Calculated properties

reaction Sc(N(CH3)2)3* → Sc(N(CH3)2)2* + N(CH3)2* on Al/Sc-terminated Al3Sc(111) precovered with 5.4 C2H5 per nm², surface cell area 2.03 nm² / harmonic transition-state theory on RPBE//rev-vdW-DF2 (remark: the layer rearranges into a higher form than its reference, and a lower one may exist; may be too fast, as any rise to the separated fragments isn't counted) / log10 of the probability of reaction per impinging gas molecule at 300 °C, provided the layer does not block it -36.0
CoCl adsorbed on Co/Si-terminated CoSi(100) precovered with 20.5 Co per nm², 1.17 nm² cell / optB88-vdW//rev-vdW-DF2 (remark: the same calculation in rev-vdW-DF2 missed its lab check on clean surfaces) / formation energy (reference species: Co(s), HCl(g), H₂(g)) -1.36 eV / E_ads − E_ads(clean surface), positive if weaker -0.45 eV
Ta diffusion along the (21-31) twin boundary in hcp Ru / PBEsol (remark: the same calculation in r2SCAN missed its lab check; may depend on the cell's width) / minimum activation energy over directions, referenced to bulk diffusion -1.85 eV / segregation-corrected activation energy difference, Qgb + E_seg − Q_bulk (easiest direction) -2.49 eV
gaseous Al(EtCp), name: (ethylcyclopentadienyl)aluminium / binary-encounter-Bethe (BEB) theory on Hartree-Fock orbitals with an ωB97M-V threshold (remark: this method missed its lab check) / maximum total electron ionization cross section σ_max 19.2 Å²
amorphous In-Zn oxide (In:Zn = 2:1), O atom (neighbours Zn at 1.98 Å (which has 4 O), In at 2.11 Å (5 O), In at 2.16 Å (5 O), In at 2.22 Å (5 O)), defect-free, quenched sample 4, 1 eV broadening, energy scale calibrated to ZnO's measured peak / LAK with a full core hole on r2SCAN geometries (remark: not checked against measurements; a learned potential made the glass) / O K-edge σ_abs at peak 1 of 2 1.34 Mb / O K-edge XAS intensity at the top of peak 2 of 2 (as a cross section) 0.75 Mb
amorphous In-Ga-Zn-O (In:Ga:Zn = 2:1:2), O atom (bonded to 1 In and 2 Ga; to 2 In and 2 Ga without the defect; 3.16 Å from the defect) at an O vacancy (charge +2; the missing O was bonded to 1 In, 1 Ga and 1 Zn; nearest metals Ga at 1.9 Å, Zn at 2.0 Å, In at 2.6 Å, Ga at 3.3 Å and Ga at 3.3 Å) / r²SCAN (remark: such values missed their lab check; a learned potential made the glass; includes a lasting rearrangement of the glass) / ¹⁷O C_Q 5.24 MHz / ηQ 0.51
the product complex of the gas-phase ligand exchange ZrHCl3 + SiH4 → ZrH2Cl2 + SiH3Cl, singlet / PBE0-D3(BJ)//ωB97X-D3(BJ) (remark: not checked against measurements) / relative enthalpy ΔH at 298 K (isolated reactants taken as zero) 87.5 kJ/mol
amorphous Ga-Zn oxide (Ga:Zn = 2:1), O atom (neighbours Ga at 1.88 Å (which has 4 O), Ga at 1.88 Å (4 O), Ga at 2.03 Å (5 O); 3.34 Å from the defect) at an O vacancy (charge 0; the missing O was bonded to 2 Ga and 2 Zn; nearest metals Zn at 2.1 Å, Ga at 2.2 Å, Ga at 2.2 Å, Zn at 2.3 Å and Ga at 3.5 Å), 1 eV broadening, energy scale calibrated to ZnO's measured peak / r2SCAN with a full core hole (remark: such values missed their lab check; a learned potential made the glass) / rising-edge energy at 0.25 Mb in the O K-edge absorption spectrum 532.39 eV / center of mass of the O K-edge XAS spectrum between 528 and 548 eV 538.68 eV / location of the 1st of 2 maxima in the O K-edge absorption cross-section 534.1 eV / O K-edge XAS peak position (peak 2 of 2) 539.9 eV
the reaction SiH3CH3* → SiH2CH3* + H* on Si-terminated C54-TiSi2(111) precovered with 10.3 CH3 per nm², 1.36 nm² cell / harmonic transition-state theory on r2SCAN+rVV10//rev-vdW-DF2 (remark: the same calculation in rev-vdW-DF2 missed its lab check on clean surfaces' barriers; the surface itself rearranges; the layer rearranges into a lower form than its reference; the layer has a lower arrangement that the search missed; the barrier may be too high, as the path starts above the reactants' lowest state; counts from the reactant's rearranged layer; may include a further rebuilding of the surface) / 200 °C forward rate constant, log10(k/s⁻¹) -13.6 / 300 °C forward rate constant, log10(k/s⁻¹) -9.4 / 400 °C forward rate constant, log10(k/s⁻¹) -6.4
a Ge dangling bond (backed by three Ge) near the interface of SiO2 on Ge(001), 0.7 Å into the Ge from interface 1 / HSE06 (remark: one site in one model) / total spin magnetisation in charge state -1 0.00 μ_B / Ge–Ge bond length, the shortest bond of the Ge atom, in charge state -1 2.521 Å / IAO partial charge on Ge (charge state -1) -0.08 e
wurtzite AlN (P63mc), S on N's site next to interstitial N, in its lowest form at each charge / HSE06 (remark: the pair may not be bound; not checked against measurements) / change in defect formation energy at -1.5% volumetric strain under hydrostatic deformation, charge state +1, Fermi level at the VBM 359 meV / change in defect formation energy at +1.5% volumetric strain under hydrostatic deformation, charge state +1, Fermi level at the VBM -350 meV / E_form(ε_biax = +2%) − E_form(ε_biax = 0), (001) plane, q = +1, EF = EV -647 meV / formation enthalpy change of the defect in charge state +1 with uniaxial loading along [100] to -1% strain, preferred orientation, Fermi energy at the valence-band edge 42 meV / formation enthalpy change of the defect in charge state +1 with uniaxial loading along [100] to +1% strain, preferred orientation, Fermi energy at the valence-band edge -158 meV
tetragonal Al₂Cu (No. 140), C16, [001](110) shear, all other σij = 0 / r²SCAN (remark: not checked against measurements; approximate; only a few wavevectors were tested) / ideal strength (true stress, limited by phonon instability) 7.74 GPa / engineering shear strain at the onset of instability 23.2 %
S on Se's site beside a vacancy of Se in the same plane in free-standing monolayer 2H-WSe2 / r2SCAN+rVV10 / stable charge state at midgap Fermi level 0.00 e
freestanding Hf₀.₅Zr₀.₅O₂ membrane with (100) faces and 6 cation layers, derived from the antipolar orthorhombic Pbca polymorph, indices based on a 10.0 × 5.2 × 5.1 Å unit cell, layered Hf/Zr ordering, 3 adsorbed H₂O per face, 27 Å² surface cell / r2SCAN+rVV10 (remark: not checked against measurements) / ⟨d_bond⟩ in cation layer 1 from the surface (both faces averaged) 2.134 Å / ⟨d_bond⟩ in cation layer 2 from the surface (both faces averaged) 2.141 Å / ⟨d_bond⟩ in cation layer 3 from the surface (both faces averaged) 2.141 Å
β-Ga₂O₃ (C2/m) with substitutional Pb_Ga at a concentration of 1.6×10²¹ cm⁻³ (4.17% of Ga sites), neutral dopants periodically arranged on Cs sites with 6-fold oxygen coordination, undoped lattice constants from r2SCAN, SOC omitted / TASK on r2SCAN geometries (remark: not checked against measurements; another form is close in energy, and other methods may prefer it) / v_doped/v_undoped (conduction band velocity, supercell folding corrected, at the filling level for one electron per dopant) 0.96 / Bloch spectral weight of the unfolded CB where EF would lie if each dopant donated one electron 82 % / Pb-projected weight of the conduction band at the EF expected for one electron per dopant 2.6 % / projection of the pristine host conduction band onto the atom the dopant replaces, at the Fermi energy assuming one electron per dopant 2.1 %
bilayer of GaSe-type Ga2SSe (S-Ga-Ga-Se from the bottom) on PtSe2 in AbC AbbA stacking, stacking order: bottom → top, anions: uppercase, in-plane lattices: strained to match / HSE06-D3(BJ) on r2SCAN+rVV10 geometries (remark: not checked against measurements) / electrostatic potential of the top vacuum region relative to the bottom one 328.9 mV
2H-MoS2 (P63/mmc), Cl on S's site next to O on S's site, 2H polytype, at the measured lattice, charge +1, C3v symmetry, local vibrational mode: the 2nd highest of 3, 2-fold degenerate / PBEsol / wave number within the harmonic approximation 501 cm^-1
clean InAs(001)-β2(2×4), reaction InCl(g) → InCl* (adsorption of a growth species), 2.96 nm² cell / HSE06-D3(BJ)//r2SCAN+rVV10 (remark: not checked against measurements) / Ead (< 0 for a bound adsorbate) -1.73 eV
a 6-atom Fe cluster on bare WC(0001), ending in W, lowest flat-lying form / r2SCAN+rVV10 / shortest Fe-Fe internuclear distance in the cluster 2.69 Å / closest contact with a surface W atom 2.50 Å / cluster charge by Bader (QTAIM) partitioning -0.50 e / net Hirshfeld spin moment of the cluster 0.3 μ_B / adhesion energy from a single-point free-cluster reference at the supported geometry (positive if bound) 18.22 eV
clean monoclinic HfO₂(001) surface, surface Hf atom (bonded to 4 O, and to O of the adsorbate; 0.8 Å below the adsorbate-free surface's top heavy atom) beside intact adsorbed CO, coverage 0.95 × 10¹⁴ cm⁻² / r2SCAN+rVV10 (remark: the surface is metastable, as it has a lower form; a bond of the surface opens) / shortest Hf–O bond length 1.91 Å / largest bonded Hf–O distance 2.18 Å / surface–adsorbate Hf–O bond length 2.10 Å
GaN, F interstitial complexed with P incorporated on the N sublattice (Fᵢ–P_N), spin state with total moment 0 μB for defect charge +3 and 1 μB for defect charge +2, metastable form of the defect at charge +2 / DD-r2SCAN (remark: it has rearranged away from the named sites; one charge is never the lowest (negative U)) / generalised configuration coordinate offset ΔQ between the +3 and +2 charge states 4.03 amu^½ Å / max. atomic displacement, +3/+2 0.27 Å
theta-Al₂O₃ (No. 12), Mg incorporated on the Al sublattice complexed with F incorporated on the O sublattice (MgAl–FO), charge +1, spin 1/2, on the O site with 3 Al at a mean 1.83 Å and the Al site with 6 O at a mean 1.93 Å, about C1 symmetry, nucleus: Mg with 5 O at 1.93 to 2.10 Å and 1 F at 2.13 Å, part of the defect, 2.1 Å from the atom with the most spin / HSE06 (remark: HSE06, which gave the structure, may spread the hole too far; the isotropic part lacks core polarization) / smallest-magnitude principal value of the ²⁵Mg hyperfine tensor 1.54 MHz / intermediate-magnitude principal value of the ²⁵Mg hyperfine tensor 2.32 MHz / principal value of A(²⁵Mg) with the greatest magnitude 2.35 MHz
amorphous In-Ga-Zn oxide (In:Ga:Zn = 1:2:1), hydroxyl's O at interstitial H (charge +1) / HSE06 on r2SCAN geometries (remark: such values missed their lab check; a learned potential made the glass; some sites include a lasting rearrangement of the glass) / absolute value of C_Q(¹⁷O), averaged over 32 sites 6.16 MHz / lowest absolute value of C_Q(¹⁷O) across 32 sites 4.55 MHz / ¹⁷O C_Q magnitude (max of 32 sites) 8.08 MHz / site-to-site variation in the absolute ¹⁷O quadrupole coupling constant C_Q (1σ, 32 sites) 0.96 MHz / ¹⁷O quadrupole coupling constant magnitude C_Q averaged over the 8 sites where the ¹⁷O bonds to 2 Ga 6.89 MHz / unsigned ¹⁷O QCC (C_Q), avg. of the 5 O(1 Ga, 1 Zn) sites 5.99 MHz
SiO₂(101) (α-cristobalite, 4.9 single silanols/nm²), band of the rock of CH3 bonded to Si (the 3rd highest in wavenumber of 3 such; one mode per cell) at the reacting site before the step O-SiMe3* + MgCp2 → O-Mg(C5H5)* + Si(C5H5)Me3 (earlier: SiMe3(NMe2) binds at O-H and loses NMe2 as HNMe2), cell area 1.6 nm² / PBEsol (remark: such values missed their lab check in r2SCAN+rVV10; less sure, as it couples to atoms that were held) / wave number (harmonic) 640 cm^-1
Y–O bond cleavage in YF₂(H₂O)-OY(OH)₂(H₂O) (a cluster model of Y₂O₃) by HF together with H₃O⁺ in aqueous solution, 1 M pre-complexed etchant, +3 explicit H2O, new metal-ligand bond forms first / r2SCAN-D4/SMD//B3LYP-D4 (remark: this method missed its lab check; the metal has fewer neighbors than in many solids, so may react far more easily than its film; the metal may hold too few waters; ωB97M-V's barriers on metals are below measured ones; forms with a further bridge, which can be much lower, were left out) / ΔG‡(25 °C, largest rise from reactants or any earlier minimum) 44.1 kJ/mol / log₁₀(k_TST/s⁻¹) per bond (25 °C, [preassociated etchant] = 1 M) 5.1
TiN(111), with a full layer of NH in the places of the next N, reaction N-H* + TiF4 → N-TiF3* + HF (first ligand exchange), 0.93 nm² cell / RPBE//r2SCAN+rVV10 (remark: not checked against measurements) / reaction energy from separated reactants to separated products 0.34 eV / reaction energy to the adsorbed product state, referenced to the separated reactants, before desorption 0.42 eV / product desorption energy -0.08 eV
rhodium thermal ALD on a Rh(100) substrate with [Rh(Cp)(cod)] as precursor and O₃ and H₂ as first and second co-reactants, doses: 10 Pa for 2 s then 100 Pa for 10 s then 100 Pa for 10 s, with 5 s purges, cod: 1,5-cyclooctadiene / a mean-field microkinetic model on RPBE//rev-vdW-DF2 (worse than guessing on published processes) (remark: this model missed its lab check; the model has no sink for the precursor's carbon, so any that stays limits growth; saturation is unsure, as dense layers rebuild the surface; etching; that may be false, as this functional puts deposition too far uphill; the outcome rests on a by-product's vapour pressure, which is very unsure; etching may be this functional's error) / net Rh gain per ALD cycle at a substrate temperature of 400 °C -2.6 atoms/nm²
initially clean NbN(100) with 5.2 nm⁻² of N replaced, each by 3 F, removal of one surface atom as NbF5(g), 0.78 nm² surface cell / rev-vdW-DF2//r2SCAN+rVV10 (remark: not checked against measurements; a rebuilt layer, which a real surface needn't reach; an upper bound; the slab may be too thin) / removal energy at the easiest site found, with any ligands taken from the surface 3.37 eV
3C-SiC(001)-2×1, otherwise covered with H, reaction N2(g) → N2* (addition to dangling bonds; one N atom bonds to each site) at the two atoms of one dimer (bare Si and bare Si), 1.52 nm² surface cell / RPBE//r2SCAN+rVV10 (remark: not checked against measurements; one of the step's bonds has already formed) / reactant adsorption energy (negative if bound) 0.19 eV
ScF3(100) at its fivefold site, reaction Sc* + 3 F* + CF3COOH(g) → Sc vacancy + ScF2(CF3COO)(g) + HF(g) at a top Sc atom (originally bonded to 5 F), 1.62 nm² cell / r2SCAN+rVV10 (remark: this method missed its lab check on which materials etch; includes a rearrangement of the surface; the vacancy's form may be peculiar to r2SCAN+rVV10) / overall energy of reaction per atom etched 5.05 eV
MgO, N incorporated on the O sublattice complexed with N incorporated on the O sublattice (NO–NO), charge -1, spin 1/2, about D2h symmetry, nucleus: Mg with 2 N at 2.09 to 2.10 Å and 4 O at 2.11 to 2.16 Å, 2.09 Å from the atom with the most spin, mean of 2 alike / HSE06 (remark: the isotropic part lacks core polarization) / smallest-magnitude principal value of the ²⁵Mg hyperfine tensor 8.77 MHz / intermediate-magnitude principal value of the ²⁵Mg hyperfine tensor 11.2 MHz / principal value of A(²⁵Mg) with the greatest magnitude 11.2 MHz
Hf-site La near the a-HfO₂/a-InGaZn₄O₇ interface, within a-HfO₂, 0.8 Å beyond interface 1, first shell of 5 O / HSE06 (remark: one site in one model; shallow levels aren't counted) / q(EF = E_VBM), a-InGaZn₄O₇ 1 e / q at EF = E_CBM of amorphous InGaZn₄O₇ -1 e